When an orthorhombic Ca<sub>2</sub>Zn<sub>3</sub>Ge(110) slab (Pmc2<sub>1</sub>) (11.4 Å film) is calculated with PBEsol, the workfunction is 4.4 eV.
We ran LDA on an orthorhombic IrNi<sub>5</sub>Zn<sub>6</sub>(010) slab (Cmmm) (12.2 Å film) and found that its workfunction is 4.5 eV.
We ran HSE06 on an orthorhombic MoPtPd(010) slab (Imm2) (9.8 Å film) and found that its workfunction is 4.7 eV.
When a tetragonal Mg<sub>2</sub>ZnN<sub>2</sub>(100) slab (I4/mmm) (4.7 Å film) is calculated with PBEsol, the workfunction is 3.9 eV.
We ran HSE06 on a slab cut parallel to the (0001) plane of Mg<sub>6</sub>Ir<sub>2</sub>Rh (about 8 Å thick (on the ordered crystal's own axes), with Ag for the outermost Mg) and found that its workfunction is 4.1 eV.
When a rhombohedral BaPd<sub>2</sub>Au(11-20) slab (R-3m) (9.2 Å film) is calculated with HISS, the workfunction is 3.4 eV.
We ran PBEsol on an orthorhombic Zr<sub>2</sub>AuC(001) slab (Cmcm) (9.3 Å film) and found that its workfunction is 3.9 eV.
We ran PBEsol on the (110) surface of FeCo4Al5 (P4/mmm) (6.0 Å film) and found that its workfunction is 4.9 eV.
We ran r2SCAN+SOC on an orthorhombic BaAg<sub>2</sub>AlSe<sub>4</sub>(001) slab (I222) (12.0 Å film) and found that its workfunction is 5.8 eV.
When a monoclinic Y<sub>6</sub>SiTe<sub>3</sub>S<sub>2</sub>(100) slab (C2/m) (10.0 Å film) is calculated with rev-vdW-DF2, the workfunction is 2.9 eV.
We ran PBEsol on an orthorhombic ZrCoSi<sub>3</sub>(100) slab (Cmmm) (3.8 Å film) and found that its workfunction is 4.6 eV.
When a slab cut parallel to the (100) plane of Ta<sub>2</sub>WTiC<sub>4</sub> (about 9 Å thick) is calculated with MS-B86bl, the workfunction is 3.5 eV.
When a hexagonal Ti<sub>4</sub>Al<sub>3</sub>(0001) slab (P6<sub>3</sub>/m) (6.7 Å film) is calculated with HSE06, the workfunction is 4.4 eV.
When the (100) surface of La2ScGe2 (P4/mbm) (11.2 Å film) is calculated with r2SCAN (remark: doubtful: the smearing may have much effect on the result), the workfunction is 2.4 eV.
When the (101) surface of Hf3Si2 (P4/mbm) (6.4 Å film) is calculated with r2SCAN, the workfunction is 3.7 eV.
When Se<sub>Sb</sub> in a sheet of GeSbTe<sub>3</sub> (1 in 8) is calculated with HSE12, the workfunction is 5.1 eV.
We ran PBEsol on an orthorhombic Ag<sub>3</sub>GaAl<sub>2</sub>(010) slab (Pmmn) (8.7 Å film) and found that its workfunction is 4.3 eV.
We ran HSE06 on the (001) surface of WPt2 (Cmcm) (11.3 Å film) and found that its workfunction is 5.4 eV.
We ran PBEsol on the (11-20) surface of BaAuGa2 (R-3m) (6.6 Å film) and found that its workfunction is 3.3 eV.
We ran optB88-vdW on a tetragonal V<sub>4</sub>W<sub>3</sub>(101) slab (I4/mmm) (9.1 Å film) and found that its workfunction is 3.5 eV.
We ran r2SCAN+D3(BJ)+SOC on a tetragonal BaZn<sub>2</sub>AlSn(100) slab (I4mm) (9.2 Å film) and found that its workfunction is 3.5 eV.
When a trigonal Hg<sub>2</sub>NbF<sub>6</sub>(10-10) slab (P-31m) (17.3 Å film) is calculated with HSE06 (remark: doubtful), the workfunction is 6.3 eV.
We ran LDA on a tetragonal CaPtPdGa<sub>2</sub>(100) slab (P4/nmm) (8.2 Å film) and found that its workfunction is 4.0 eV.
We ran PBEsol on a hexagonal VCo<sub>6</sub>Ge<sub>6</sub>(10-11) slab (P6/mmm) (11.2 Å film) and found that its workfunction is 4.9 eV.